## C18H12N4 (space group P-1), -1.5% (001) biaxial strain
optB86b-vdW results
calculated Eg (direct): 1.580 eV

## Zr3PtS2Se6 (space group P2/m)
TASK results
calculated Eg (direct): 0.865 eV